Calculations on Pt_6/O-TiN(111) (full O layer on the next N sites) (most stable cluster geometry obtained, surface reaction not included) with r2SCAN+rVV10 (remark: this method missed its lab check; a larger cell may hold a lower, longer shape; rests on an intact structure that is metastable against reacting with the surface; an idealized termination) yield an energy released per atom when isolated adatoms aggregate into the cluster (positive if exothermic) of 2.12 eV, an energy to remove one atom from the cluster as an isolated adatom of 3.05 eV, a formation energy per metal atom (reference: bulk metal) of 2.19 eV, a binding energy per atom relative to free atoms (positive = bound) of 3.92 eV, a fragmentation energy, N → 4 + 2 atoms, both fragments adsorbed of 3.57 eV and a fragmentation energy, N → 3 + 3 atoms, both fragments adsorbed of 3.21 eV. With GGA-PBEsol, we obtain for a 6-atom Ti cluster on α-cristobalite SiO2(101) with 4.9 F per nm² (lowest form found, unreacted with the surface) (remark: the same calculation in r2SCAN+rVV10 missed its lab check; an atom lies within the surface; rests on an intact structure that is metastable against reacting with the surface) an energy released per atom when isolated adatoms aggregate into the cluster (positive if exothermic) of 3.58 eV, an energy to remove one atom from the cluster as an isolated adatom of 4.77 eV, a formation energy per metal atom (reference: bulk metal) of 2.01 eV, a binding energy per atom relative to free atoms (positive = bound) of 3.82 eV, a fragmentation energy, N → 4 + 2 atoms, both fragments adsorbed of 3.75 eV and a fragmentation energy, N → 3 + 3 atoms, both fragments adsorbed of 4.78 eV. With HSE06+D3(BJ)//r2SCAN+rVV10, we obtain for a 4-atom Ru cluster on the bare GaN(10-10) surface (most stable cluster geometry obtained, surface reaction not included) (remark: the same calculation in r2SCAN+rVV10 missed its lab check; a larger cell may hold a lower, longer shape; the program warned about an electronic state) an energy released per atom when isolated adatoms aggregate into the cluster (positive if exothermic) of 1.02 eV, a binding energy per atom relative to free atoms (positive = bound) of 3.78 eV and a fragmentation energy, N → 2 + 2 atoms, both fragments adsorbed of 0.46 eV. With rev-vdW-DF2, we obtain for Mo2 on F-terminated α-Al₂O₃(0001) (bridging F density 15.3 nm⁻²) (most stable cluster geometry obtained, surface reaction not included) (remark: the same calculation in r2SCAN+rVV10 missed its lab check) an energy released per atom when isolated adatoms aggregate into the cluster (positive if exothermic) of 2.20 eV, an energy to remove one atom from the cluster as an isolated adatom of 4.41 eV, a formation energy per metal atom (reference: bulk metal) of 4.41 eV and a binding energy per atom relative to free atoms (positive = bound) of 2.35 eV. Calculations on 5-atom Ni nucleus on an Ag(111) substrate (most stable cluster geometry obtained, surface reaction not included) with r2SCAN+rVV10 (remark: this method missed its lab check) yield an energy released per atom when isolated adatoms aggregate into the cluster (positive if exothermic) of 0.83 eV, an energy to remove one atom from the cluster as an isolated adatom of 1.32 eV, a formation energy per metal atom (reference: bulk metal) of 1.41 eV, a binding energy per atom relative to free atoms (positive = bound) of 3.44 eV and a fragmentation energy, N → 3 + 2 atoms, both fragments adsorbed of 1.79 eV. With GGA-PBEsol, we obtain for Rh_5 on single-layer MoS₂ (most stable cluster geometry obtained, surface reaction not included) (remark: the same calculation in r2SCAN+rVV10 missed its lab check) an energy released per atom when isolated adatoms aggregate into the cluster (positive if exothermic) of 0.75 eV, an energy to remove one atom from the cluster as an isolated adatom of 1.04 eV, a formation energy per metal atom (reference: bulk metal) of 2.07 eV and a binding energy per atom relative to free atoms (positive = bound) of 4.60 eV. Calculations on 6-atom Ir nucleus on a Cu(100) substrate (most stable cluster geometry obtained, surface reaction not included) with GGA-PBEsol (remark: the same calculation in r2SCAN+rVV10 missed its lab check; a larger cell may hold a lower, longer shape) yield an energy released per atom when isolated adatoms aggregate into the cluster (positive if exothermic) of 1.30 eV, an energy to remove one atom from the cluster as an isolated adatom of 2.46 eV, a formation energy per metal atom (reference: bulk metal) of 1.33 eV, a binding energy per atom relative to free atoms (positive = bound) of 7.04 eV and a fragmentation energy, N → 4 + 2 atoms, both fragments adsorbed of 2.66 eV. With GGA-PBEsol, we obtain for Al_5 cluster on the clean Ta-terminated θ-TaN(0001) surface (most stable cluster geometry obtained, surface reaction not included) (remark: the same calculation in r2SCAN+rVV10 missed its lab check; a larger cell may hold a lower, longer shape) an energy released per atom when isolated adatoms aggregate into the cluster (positive if exothermic) of 0.54 eV, an energy to remove one atom from the cluster as an isolated adatom of 1.09 eV, a formation energy per metal atom (reference: bulk metal) of -0.81 eV, a binding energy per atom relative to free atoms (positive = bound) of 4.62 eV and a fragmentation energy, N → 3 + 2 atoms, both fragments adsorbed of 1.18 eV. Calculations on cluster of 3 Ru atoms on Si(110) terminated by a single H on each top Si atom (putative ground state, reactive adsorption included) with rev-vdW-DF2 (remark: the same calculation in r2SCAN+rVV10 missed its lab check; it reacts with the surface, and a lower structure may well be missing) yield an energy released per atom when isolated adatoms aggregate into the cluster (positive if exothermic) of 0.78 eV, a formation energy per metal atom (reference: bulk metal) of 1.46 eV and a binding energy per atom relative to free atoms (positive = bound) of 5.70 eV. Calculations on 4-atom Pt nanocluster on ML h-BN (most stable cluster geometry obtained, surface reaction not included) with rev-vdW-DF2 (remark: the same calculation in r2SCAN+rVV10 missed its lab check; a much lower form may have been missed) yield an energy released per atom when isolated adatoms aggregate into the cluster (positive if exothermic) of 1.61 eV, an energy to remove one atom from the cluster as an isolated adatom of 2.41 eV, a formation energy per metal atom (reference: bulk metal) of 2.49 eV and a fragmentation energy, N → 2 + 2 atoms, both fragments adsorbed of 3.62 eV. Calculations on a supported Cu6 cluster on the bare (10-10) facet of ZnO in the wurtzite (B4) structure (most stable cluster geometry obtained, surface reaction not included) with rev-vdW-DF2 (remark: the same calculation in r2SCAN+rVV10 missed its lab check) yield an energy released per atom when isolated adatoms aggregate into the cluster (positive if exothermic) of 0.89 eV, an energy to remove one atom from the cluster as an isolated adatom of 1.22 eV, a formation energy per metal atom (reference: bulk metal) of 0.92 eV, a binding energy per atom relative to free atoms (positive = bound) of 2.68 eV, a fragmentation energy, N → 4 + 2 atoms, both fragments adsorbed of 1.10 eV and a fragmentation energy, N → 3 + 3 atoms, both fragments adsorbed of 1.34 eV. With rev-vdW-DF2, we obtain for a cluster of 4 cobalt atoms on an octahedrally coordinated (1T) PtSe₂ monolayer (most stable cluster geometry obtained, surface reaction not included) (remark: the same calculation in r2SCAN+rVV10 missed its lab check; rests on an intact structure that is metastable against reacting with the surface; a cluster reacted with the surface in this method; the heaped form may be barely stable, or a saddle; the flat form isn't level) an energy released per atom when isolated adatoms aggregate into the cluster (positive if exothermic) of 0.65 eV, a formation energy per metal atom (reference: bulk metal) of 2.02 eV, a binding energy per atom relative to free atoms (positive = bound) of 3.15 eV and a fragmentation energy, N → 2 + 2 atoms, both fragments adsorbed of 1.96 eV. Calculations on a 2-atom Pt cluster on the bare AlN(10-10) surface (most stable cluster geometry obtained, surface reaction not included) with r2SCAN+rVV10 (remark: this method missed its lab check) yield an energy released per atom when isolated adatoms aggregate into the cluster (positive if exothermic) of 0.31 eV, an energy to remove one atom from the cluster as an isolated adatom of 0.61 eV, a formation energy per metal atom (reference: bulk metal) of 1.57 eV and a binding energy per atom relative to free atoms (positive = bound) of 4.54 eV. Calculations on a 5-atom Rh cluster on the bare ZrN(100) surface (most stable cluster geometry obtained, surface reaction not included) with RPBE (remark: the same calculation in r2SCAN+rVV10 missed its lab check; the program warned about an electronic state) yield an energy released per atom when isolated adatoms aggregate into the cluster (positive if exothermic) of 0.46 eV, an energy to remove one atom from the cluster as an isolated adatom of 0.93 eV, a formation energy per metal atom (reference: bulk metal) of 0.59 eV, a binding energy per atom relative to free atoms (positive = bound) of 4.40 eV and a fragmentation energy, N → 3 + 2 atoms, both fragments adsorbed of 1.08 eV. With r2SCAN+rVV10, we obtain for a 5-atom Sn cluster on W(110) (lowest form found, unreacted with the surface) (remark: this method missed its lab check) an energy released per atom when isolated adatoms aggregate into the cluster (positive if exothermic) of 0.13 eV, an energy to remove one atom from the cluster as an isolated adatom of 0.01 eV, a binding energy per atom relative to free atoms (positive = bound) of 4.82 eV and a fragmentation energy, N → 3 + 2 atoms, both fragments adsorbed of -0.02 eV. Calculations on Sn2 cluster adsorbed on graphene (most stable cluster geometry obtained, surface reaction not included) with r2SCAN+rVV10 (remark: this method missed its lab check) yield an energy released per atom when isolated adatoms aggregate into the cluster (positive if exothermic) of 1.01 eV, an energy to remove one atom from the cluster as an isolated adatom of 2.02 eV and a binding energy per atom relative to free atoms (positive = bound) of 1.47 eV. Calculations on a 5-atom Mo cluster on Ta(110) (lowest form found, unreacted with the surface) with r2SCAN+rVV10 (remark: this method missed its lab check) yield an energy released per atom when isolated adatoms aggregate into the cluster (positive if exothermic) of 0.50 eV, an energy to remove one atom from the cluster as an isolated adatom of 0.53 eV, a formation energy per metal atom (reference: bulk metal) of 0.64 eV, a binding energy per atom relative to free atoms (positive = bound) of 5.35 eV and a fragmentation energy, N → 3 + 2 atoms, both fragments adsorbed of 0.92 eV. Calculations on 6-atom Pd nucleus on a Ru(0001) substrate (most stable cluster geometry obtained, surface reaction not included) with GGA-PBEsol (remark: the same calculation in r2SCAN+rVV10 missed its lab check; a larger cell may hold a lower, longer shape) yield an energy released per atom when isolated adatoms aggregate into the cluster (positive if exothermic) of 0.39 eV, an energy to remove one atom from the cluster as an isolated adatom of 0.63 eV, a formation energy per metal atom (reference: bulk metal) of -0.05 eV, a binding energy per atom relative to free atoms (positive = bound) of 4.50 eV, a fragmentation energy, N → 4 + 2 atoms, both fragments adsorbed of 0.94 eV and a fragmentation energy, N → 3 + 3 atoms, both fragments adsorbed of 0.91 eV. With RPBE, we obtain for 6-atom W nanocluster on adsorbate-free beta-Mo₂N(001) (most stable cluster geometry obtained, surface reaction not included) (remark: the same calculation in r2SCAN+rVV10 missed its lab check; rests on an intact structure that is metastable against reacting with the surface) an energy released per atom when isolated adatoms aggregate into the cluster (positive if exothermic) of 1.13 eV, an energy to remove one atom from the cluster as an isolated adatom of 1.39 eV, a formation energy per metal atom (reference: bulk metal) of 1.82 eV, a binding energy per atom relative to free atoms (positive = bound) of 5.84 eV, a fragmentation energy, N → 4 + 2 atoms, both fragments adsorbed of 2.23 eV and a fragmentation energy, N → 3 + 3 atoms, both fragments adsorbed of 2.94 eV. With r2SCAN+rVV10, we obtain for Mn_4 on single-layer WS₂ (most stable cluster geometry obtained, surface reaction not included) (remark: this method missed its lab check) an energy released per atom when isolated adatoms aggregate into the cluster (positive if exothermic) of 0.92 eV, an energy to remove one atom from the cluster as an isolated adatom of 1.43 eV and a binding energy per atom relative to free atoms (positive = bound) of 1.57 eV. Calculations on Fe_6 on single-layer WSe₂ (most stable cluster geometry obtained, surface reaction not included) with GGA-PBEsol (remark: the same calculation in r2SCAN+rVV10 missed its lab check; a much lower form may have been missed) yield an energy released per atom when isolated adatoms aggregate into the cluster (positive if exothermic) of 1.38 eV, an energy to remove one atom from the cluster as an isolated adatom of 2.59 eV, a formation energy per metal atom (reference: bulk metal) of 2.15 eV, a binding energy per atom relative to free atoms (positive = bound) of 3.50 eV and a fragmentation energy, N → 3 + 3 atoms, both fragments adsorbed of 3.79 eV. With GGA-PBEsol, we obtain for a 2-atom Ir cluster on the bare TaC(100) surface (most stable cluster geometry obtained, surface reaction not included) (remark: the same calculation in r2SCAN+rVV10 missed its lab check) an energy released per atom when isolated adatoms aggregate into the cluster (positive if exothermic) of 0.56 eV, an energy to remove one atom from the cluster as an isolated adatom of 1.11 eV, a formation energy per metal atom (reference: bulk metal) of 1.36 eV and a binding energy per atom relative to free atoms (positive = bound) of 7.02 eV. With r2SCAN+rVV10, we obtain for a 5-atom Rh cluster on the bare RuAl(110) surface (most stable cluster geometry obtained, surface reaction not included) (remark: this method missed its lab check; a larger cell may hold a lower, longer shape; the program warned about an electronic state; the slab's magnetism may be an artefact) an energy released per atom when isolated adatoms aggregate into the cluster (positive if exothermic) of 0.41 eV, an energy to remove one atom from the cluster as an isolated adatom of 0.63 eV, a formation energy per metal atom (reference: bulk metal) of 0.56 eV, a binding energy per atom relative to free atoms (positive = bound) of 5.23 eV and a fragmentation energy, N → 3 + 2 atoms, both fragments adsorbed of 0.47 eV. With GGA-PBEsol, we obtain for a 5-atom Ir cluster on the bare MgO(100) surface (most stable cluster geometry obtained, surface reaction not included) (remark: the same calculation in r2SCAN+rVV10 missed its lab check; a larger cell may hold a lower, longer shape; the program warned about an electronic state) an energy released per atom when isolated adatoms aggregate into the cluster (positive if exothermic) of 2.88 eV, an energy to remove one atom from the cluster as an isolated adatom of 3.78 eV, a formation energy per metal atom (reference: bulk metal) of 3.08 eV, a binding energy per atom relative to free atoms (positive = bound) of 5.29 eV and a fragmentation energy, N → 3 + 2 atoms, both fragments adsorbed of 4.99 eV. With GGA-PBEsol, we obtain for a 3-atom Ti cluster on bare tetragonal W2N(001), of the β-Mo2N type (lowest form found, unreacted with the surface) (remark: the same calculation in r2SCAN+rVV10 missed its lab check; rests on an intact structure that is metastable against reacting with the surface; the surface is metastable, as it has a lower form) an energy released per atom when isolated adatoms aggregate into the cluster (positive if exothermic) of 0.28 eV, an energy to remove one atom from the cluster as an isolated adatom of 0.50 eV, a formation energy per metal atom (reference: bulk metal) of 0.06 eV and a binding energy per atom relative to free atoms (positive = bound) of 5.76 eV. Calculations on a 3-atom Ru cluster on Ge(100)-(2×1), with one H on each dimer atom (lowest form found, including any reaction with the surface) with rev-vdW-DF2 (remark: the same calculation in r2SCAN+rVV10 missed its lab check; it reacts with the surface, and a lower structure may well be missing) yield an energy released per atom when isolated adatoms aggregate into the cluster (positive if exothermic) of 0.59 eV, a formation energy per metal atom (reference: bulk metal) of 1.60 eV and a binding energy per atom relative to free atoms (positive = bound) of 5.56 eV. With HSE06+D3(BJ)//r2SCAN+rVV10, we obtain for 6-atom Ru nanocluster on adsorbate-free beta-Si₃N₄(0001) (most stable cluster geometry obtained, surface reaction not included) (remark: the same calculation in r2SCAN+rVV10 missed its lab check; the program warned about an electronic state; the surface is metastable, as it has a lower form) an energy released per atom when isolated adatoms aggregate into the cluster (positive if exothermic) of -0.05 eV, a binding energy per atom relative to free atoms (positive = bound) of 5.05 eV and a fragmentation energy, N → 4 + 2 atoms, both fragments adsorbed of 0.32 eV. Calculations on a 2-atom Ru cluster on chlorinated monoclinic HfO2(-111), with 2.3 terminal Cl and 6.9 bridging Cl per nm² (lowest form found, including any reaction with the surface) with r2SCAN+rVV10 (remark: this method missed its lab check; may include a change of the surface itself; it reacts with the surface, and a lower structure may well be missing) yield an energy released per atom when isolated adatoms aggregate into the cluster (positive if exothermic) of 0.15 eV, a formation energy per metal atom (reference: bulk metal) of 2.93 eV and a binding energy per atom relative to free atoms (positive = bound) of 3.75 eV. With r2SCAN+rVV10, we obtain for 5-atom W nucleus on a Ti(0001) substrate (most stable cluster geometry obtained, surface reaction not included) (remark: this method missed its lab check; the slab's magnetism may be an artefact) an energy released per atom when isolated adatoms aggregate into the cluster (positive if exothermic) of 1.13 eV, an energy to remove one atom from the cluster as an isolated adatom of 1.25 eV, a formation energy per metal atom (reference: bulk metal) of 1.74 eV and a binding energy per atom relative to free atoms (positive = bound) of 6.62 eV. Calculations on a 4-atom Au cluster on the bare TiC(100) surface (most stable cluster geometry obtained, surface reaction not included) with GGA-PBEsol (remark: the same calculation in r2SCAN+rVV10 missed its lab check) yield an energy released per atom when isolated adatoms aggregate into the cluster (positive if exothermic) of 0.67 eV, an energy to remove one atom from the cluster as an isolated adatom of 0.73 eV, a formation energy per metal atom (reference: bulk metal) of 0.62 eV, a binding energy per atom relative to free atoms (positive = bound) of 3.11 eV and a fragmentation energy, N → 2 + 2 atoms, both fragments adsorbed of 1.29 eV. Calculations on a 3-atom Mo cluster on bare bixbyite In2O3(111) (putative ground state, reactive adsorption included) with GGA-PBEsol (remark: the same calculation in r2SCAN+rVV10 missed its lab check; it reacts with the surface, and a lower structure may well be missing) yield an energy released per atom when isolated adatoms aggregate into the cluster (positive if exothermic) of -0.22 eV, a formation energy per metal atom (reference: bulk metal) of 0.86 eV and a binding energy per atom relative to free atoms (positive = bound) of 6.26 eV. Calculations on 6-atom Au nucleus on a Mo(110) substrate (most stable cluster geometry obtained, surface reaction not included) with r2SCAN+rVV10 (remark: this method missed its lab check) yield an energy released per atom when isolated adatoms aggregate into the cluster (positive if exothermic) of 0.11 eV, an energy to remove one atom from the cluster as an isolated adatom of 0.21 eV, a formation energy per metal atom (reference: bulk metal) of -0.43 eV, a binding energy per atom relative to free atoms (positive = bound) of 4.25 eV and a fragmentation energy, N → 3 + 3 atoms, both fragments adsorbed of 0.30 eV.